Relaxed structures from a DFT study of the etch step (*O)3Si(OH) + HF(g) + NH3(g) → (*O)2SiF(OH) + *OH + NH3(g) (HF breaking the Si-O back bond, with NH3 as the proton's relay) on amorphous SiO2 with 4.1 OH per nm²

They can include metastable forms and reference structures, such as a clean host or a free molecule. Learned potentials proposed many of the starting structures, and made any amorphous part.

A slab (FH16NO60Si29), relaxed in r2SCAN+rVV10 with the first 34 atoms held:
107
Lattice="12.0481 0 0 -0.1842 12.0409 0 0 0 25" pbc="T T F"
H 6.495 8.504 6
H 1.397 2.37 6.221
H 5.891 4.253 6.189
H 11.44 11.547 6.235
O 0.269 11.591 6.618
O 0.771 2.226 6.933
O 8.161 3.645 7.092
H 10.633 4.226 7.212
Si 6.606 3.958 7.436
Si 6.571 8.685 7.449
Si 0.771 0.764 7.654
O 7.192 10.182 7.744
H 2.94 4.14 7.884
Si 9.444 3.98 8.027
O 5.941 2.668 8.148
O 7.549 7.546 8.092
O 5.076 8.57 8.086
O 2.237 0.405 8.21
O 6.488 5.182 8.481
O 9.145 0.083 8.704
O 11.695 0.874 8.784
O 9.067 5.368 8.81
O 3.884 10.753 8.875
O 9.703 2.679 8.951
Si 7.654 6.183 8.968
Si 7.948 10.878 9.001
Si 3.326 0.06 9.347
Si 10.2 1.178 9.301
Si 4.285 9.267 9.312
O 8.806 9.659 9.647
O 2.968 8.441 9.835
O 6.863 11.426 10.101
O 5.329 9.28 10.562
O 2.308 11.819 10.685
Si 3.023 4.295 9.328
O 3.035 5.892 9.45
O 4.468 1.164 9.662
Si 5.368 2.511 9.668
O 4.388 3.744 9.993
O 1.815 3.591 10.154
O 7.317 6.419 10.535
Si 2.857 7.016 10.564
O 6.525 2.611 10.809
O 10.357 1.104 10.899
Si 9.192 9.472 11.219
O 1.411 6.756 11.254
O 11.731 3.292 11.538
O 10.67 10.006 11.524
O 4.132 7.031 11.581
O 9.034 3.194 11.744
Si 1.294 3.314 11.663
O 8.999 7.956 11.71
Si 7.108 11.493 11.706
Si 10.445 2.382 11.902
Si 4.964 8.403 11.911
O 7.972 0.861 12.04
Si 7.614 2.434 12.003
Si 7.658 7.076 11.968
Si 1.994 0.274 12.137
O 8.163 10.352 12.103
O 1.949 1.916 12.23
O 0.326 11.778 12.385
O 6.404 7.988 12.495
O 1.731 4.563 12.646
Si 1.187 6.117 12.733
O 5.86 11.333 12.723
O 3.968 9.274 12.837
Si 11.396 10.586 12.848
O 7.95 6.037 13.162
O 11.73 6.117 13.326
O 2.761 11.652 13.287
O 10.697 1.861 13.389
O 0.195 9.325 13.405
O 7.129 2.768 13.509
O 1.97 7.188 13.683
O 10.336 11.259 13.895
Si 3.365 10.277 13.954
H 3.273 3.267 14.304
Si 1.158 8.444 14.374
Si 5.955 11.288 14.375
Si 10.33 0.745 14.502
H 8.033 10.465 14.594
Si 8.282 6.414 14.725
O 9.74 7.147 14.749
H 3.1 1.709 14.792
Si 11.225 6.531 14.845
O 6.222 0.749 14.93
O 8.767 1.005 14.86
Si 7.385 1.878 14.878
O 2.279 9.494 14.871
O 7.128 10.279 14.872
O 4.564 10.7 14.931
N 2.994 2.678 15.083
H 7.058 8.271 15.164
H 1.851 2.927 15.367
O 7.144 7.333 15.384
O 0.175 7.698 15.424
F 0.679 3.177 15.621
O 8.419 5.045 15.594
O 11.322 0.905 15.748
H 11.805 4.483 15.736
H 11.805 1.757 15.812
O 11.153 5.228 15.791
H 3.63 2.844 15.858
H 9.343 4.883 15.872
H 7.541 3.711 16.083
O 7.181 2.803 16.162

A slab (H12O60Si29), relaxed in r2SCAN+rVV10 with the first 34 atoms held:
101
Lattice="12.0481 0 0 -0.1842 12.0409 0 0 0 25" pbc="T T F"
H 6.495 8.504 6
H 1.397 2.37 6.221
H 5.891 4.253 6.189
H 11.44 11.547 6.235
O 0.269 11.591 6.618
O 0.771 2.226 6.933
O 8.161 3.645 7.092
H 10.633 4.226 7.212
Si 6.606 3.958 7.436
Si 6.571 8.685 7.449
Si 0.771 0.764 7.654
O 7.192 10.182 7.744
H 2.94 4.14 7.884
Si 9.444 3.98 8.027
O 5.941 2.668 8.148
O 7.549 7.546 8.092
O 5.076 8.57 8.086
O 2.237 0.405 8.21
O 6.488 5.182 8.481
O 9.145 0.083 8.704
O 11.695 0.874 8.784
O 9.067 5.368 8.81
O 3.884 10.753 8.875
O 9.703 2.679 8.951
Si 7.654 6.183 8.968
Si 7.948 10.878 9.001
Si 3.326 0.06 9.347
Si 10.2 1.178 9.301
Si 4.285 9.267 9.312
O 8.806 9.659 9.647
O 2.968 8.441 9.835
O 6.863 11.426 10.101
O 5.329 9.28 10.562
O 2.308 11.819 10.685
Si 3.017 4.295 9.33
O 3.014 5.891 9.456
O 4.471 1.165 9.661
Si 5.367 2.515 9.67
O 4.386 3.748 9.988
O 1.81 3.595 10.157
O 7.321 6.419 10.536
Si 2.853 7.019 10.569
O 6.529 2.623 10.812
O 10.35 1.094 10.902
Si 9.196 9.472 11.215
O 1.409 6.781 11.274
O 11.729 3.277 11.548
O 10.681 9.995 11.503
O 4.136 7.027 11.574
Si 1.297 3.308 11.669
O 9 7.959 11.715
Si 7.106 11.49 11.705
O 9.043 3.179 11.778
Si 10.453 2.362 11.913
Si 4.96 8.401 11.91
O 7.965 0.861 12.036
Si 7.609 2.434 12.012
Si 7.654 7.082 11.966
Si 2.011 0.279 12.142
O 8.178 10.361 12.104
O 1.947 1.913 12.218
O 0.336 11.78 12.372
O 6.406 7.998 12.49
O 1.687 4.569 12.65
Si 1.178 6.12 12.741
O 5.862 11.322 12.725
O 3.963 9.254 12.846
Si 11.428 10.572 12.813
O 7.936 6.049 13.169
O 11.713 6.142 13.343
O 2.766 11.62 13.268
O 10.729 1.825 13.402
O 0.23 9.309 13.361
O 7.134 2.756 13.525
O 1.965 7.167 13.716
O 10.374 11.221 13.886
Si 3.369 10.273 13.957
Si 1.174 8.45 14.366
Si 5.952 11.275 14.377
Si 10.305 0.699 14.473
H 8.011 10.404 14.477
Si 8.233 6.456 14.729
O 8.747 0.928 14.811
Si 11.194 6.603 14.832
O 9.701 7.178 14.755
O 6.227 0.725 14.949
Si 7.386 1.847 14.876
O 2.281 9.496 14.884
O 7.135 10.26 14.854
O 4.574 10.671 14.937
H 7.025 8.335 15.131
O 7.109 7.399 15.368
O 0.151 7.751 15.421
O 8.342 5.105 15.629
O 11.254 0.958 15.76
O 11.108 5.313 15.829
H 9.247 4.919 15.926
H 11.861 4.734 15.961
H 7.536 3.695 16.07
O 7.323 2.748 16.189
H 11.032 0.542 16.594

A slab (FH16NO60Si29), relaxed in r2SCAN+rVV10 with the first 34 atoms held:
107
Lattice="12.0481 0 0 -0.1842 12.0409 0 0 0 25" pbc="T T F"
H 6.495 8.504 6
H 1.397 2.37 6.221
H 5.891 4.253 6.189
H 11.44 11.547 6.235
O 0.269 11.591 6.618
O 0.771 2.226 6.933
O 8.161 3.645 7.092
H 10.633 4.226 7.212
Si 6.606 3.958 7.436
Si 6.571 8.685 7.449
Si 0.771 0.764 7.654
O 7.192 10.182 7.744
H 2.94 4.14 7.884
Si 9.444 3.98 8.027
O 5.941 2.668 8.148
O 7.549 7.546 8.092
O 5.076 8.57 8.086
O 2.237 0.405 8.21
O 6.488 5.182 8.481
O 9.145 0.083 8.704
O 11.695 0.874 8.784
O 9.067 5.368 8.81
O 3.884 10.753 8.875
O 9.703 2.679 8.951
Si 7.654 6.183 8.968
Si 7.948 10.878 9.001
Si 3.326 0.06 9.347
Si 10.2 1.178 9.301
Si 4.285 9.267 9.312
O 8.806 9.659 9.647
O 2.968 8.441 9.835
O 6.863 11.426 10.101
O 5.329 9.28 10.562
O 2.308 11.819 10.685
Si 3.007 4.291 9.332
O 3.007 5.888 9.469
O 4.47 1.164 9.656
Si 5.363 2.513 9.665
O 4.377 3.744 9.995
O 1.796 3.596 10.157
O 7.305 6.446 10.522
Si 2.841 7.024 10.572
O 6.533 2.622 10.792
O 10.342 1.097 10.902
Si 9.189 9.471 11.218
O 1.398 6.81 11.279
O 10.67 10.006 11.489
O 11.724 3.271 11.568
O 4.127 7.025 11.584
Si 1.29 3.312 11.675
O 8.997 7.959 11.729
Si 7.092 11.485 11.709
O 9.034 3.169 11.788
Si 10.445 2.352 11.934
Si 4.97 8.402 11.911
Si 7.598 2.43 12.004
Si 7.672 7.056 11.969
Si 2.002 0.287 12.138
O 7.949 0.856 12.052
O 8.156 10.345 12.104
O 1.966 1.926 12.218
O 0.313 11.821 12.344
O 6.39 7.927 12.523
O 1.691 4.593 12.636
Si 1.131 6.132 12.734
O 5.842 11.306 12.716
Si 11.419 10.602 12.792
O 3.977 9.234 12.868
O 7.969 5.927 13.065
O 11.672 6.194 13.305
O 0.271 9.358 13.305
O 2.742 11.603 13.258
O 10.72 1.808 13.415
O 7.053 2.771 13.489
H 4.582 5.273 13.481
O 1.94 7.157 13.736
O 10.349 11.23 13.854
Si 3.364 10.274 13.962
H 5.334 6.492 14.306
N 4.593 5.789 14.357
Si 1.14 8.478 14.354
H 7.941 10.246 14.354
Si 5.944 11.283 14.377
Si 10.272 0.683 14.49
H 3.689 6.251 14.463
Si 8.412 5.945 14.648
O 8.732 1.032 14.83
Si 7.335 1.866 14.846
O 9.66 6.985 14.781
O 6.172 0.758 14.908
Si 11.218 6.569 14.863
O 2.286 9.476 14.881
O 7.145 10.344 14.883
O 4.556 10.693 14.939
O 9.016 4.503 15.085
H 4.886 5.145 15.211
O 0.078 7.829 15.379
O 7.161 6.436 15.531
H 8.42 3.908 15.608
O 11.199 0.721 15.807
H 10.802 4.683 15.817
O 11.523 5.33 15.847
H 6.634 5.752 16.015
O 7.324 2.832 16.129
H 6.532 3.463 16.248
F 5.566 4.556 16.264
H 11.037 1.375 16.489

A slab (FH16NO60Si29), relaxed in r2SCAN+rVV10 with the first 34 atoms held:
107
Lattice="12.0481 0 0 -0.1842 12.0409 0 0 0 25" pbc="T T F"
H 6.495 8.504 6
H 1.397 2.37 6.221
H 5.891 4.253 6.189
H 11.44 11.547 6.235
O 0.269 11.591 6.618
O 0.771 2.226 6.933
O 8.161 3.645 7.092
H 10.633 4.226 7.212
Si 6.606 3.958 7.436
Si 6.571 8.685 7.449
Si 0.771 0.764 7.654
O 7.192 10.182 7.744
H 2.94 4.14 7.884
Si 9.444 3.98 8.027
O 5.941 2.668 8.148
O 7.549 7.546 8.092
O 5.076 8.57 8.086
O 2.237 0.405 8.21
O 6.488 5.182 8.481
O 9.145 0.083 8.704
O 11.695 0.874 8.784
O 9.067 5.368 8.81
O 3.884 10.753 8.875
O 9.703 2.679 8.951
Si 7.654 6.183 8.968
Si 7.948 10.878 9.001
Si 3.326 0.06 9.347
Si 10.2 1.178 9.301
Si 4.285 9.267 9.312
O 8.806 9.659 9.647
O 2.968 8.441 9.835
O 6.863 11.426 10.101
O 5.329 9.28 10.562
O 2.308 11.819 10.685
Si 3.004 4.287 9.333
O 2.979 5.884 9.473
O 4.47 1.168 9.661
Si 5.368 2.519 9.675
O 4.382 3.753 9.987
O 1.805 3.571 10.159
O 7.312 6.412 10.536
Si 2.835 7.022 10.578
O 6.517 2.637 10.832
O 10.339 1.085 10.902
Si 9.206 9.472 11.213
O 1.403 6.807 11.308
O 10.701 9.965 11.5
O 11.727 3.258 11.563
O 4.131 7.018 11.578
Si 1.294 3.295 11.676
O 8.993 7.958 11.699
Si 7.107 11.481 11.705
O 9.04 3.17 11.774
Si 10.444 2.346 11.925
Si 4.951 8.405 11.899
Si 7.603 2.441 12.034
Si 7.653 7.085 11.96
Si 2.01 0.27 12.146
O 7.928 0.862 12.058
O 8.2 10.372 12.097
O 1.952 1.904 12.23
O 0.337 11.765 12.364
O 6.39 7.99 12.48
O 1.697 4.569 12.638
O 5.855 11.263 12.705
Si 1.159 6.111 12.761
Si 11.447 10.542 12.812
O 3.945 9.226 12.851
O 7.914 6.075 13.185
O 0.274 9.29 13.348
O 2.76 11.601 13.272
O 10.708 1.796 13.408
O 11.705 6.155 13.355
O 7.165 2.782 13.557
H 4.78 5.661 13.824
O 1.983 7.125 13.757
O 10.397 11.184 13.886
Si 3.362 10.257 13.962
Si 1.173 8.425 14.388
Si 5.944 11.283 14.357
Si 10.321 0.651 14.482
Si 8.243 6.579 14.725
O 9.708 7.279 14.684
H 8.055 10.625 14.716
O 8.754 0.878 14.805
N 4.756 6.035 14.769
H 5.369 6.86 14.81
O 6.202 0.752 14.861
Si 7.419 1.825 14.887
Si 11.162 6.598 14.857
O 2.302 9.456 14.9
O 7.155 10.321 14.879
O 4.585 10.643 14.925
H 3.797 6.302 14.972
H 7.156 8.574 15.08
O 7.099 7.61 15.228
O 0.151 7.736 15.433
H 5.217 5.307 15.525
O 8.324 5.325 15.72
O 11.258 0.74 15.79
O 11.118 5.317 15.829
H 7.456 5.023 16.093
H 10.22 5.041 16.079
O 7.465 2.622 16.255
H 11.19 1.505 16.364
H 6.769 3.312 16.405
F 5.931 4.625 16.379
